{"compound": "amorphous InGaZnO₄ cooled from the melt at 3 K/ps", "system": "O atom (neighbours Ga at 1.86 Å (which has 3 O), Zn at 1.93 Å (4 O), In at 2.15 Å (5 O); 2.1 Å from the defect) at an O vacancy (charge 0; the missing O was bonded to 3 Ga; nearest metals Ga at 1.7 Å, Ga at 1.9 Å, Ga at 2.4 Å, Ga at 2.8 Å and Zn at 3.3 Å)", "method": "LAK ΔSCF on r2SCAN geometries", "remark": "not checked against measurements; a learned potential made the glass", "O 1s XPS binding energy shift vs. the mean over O atoms in the defect-free film [eV]": -0.41}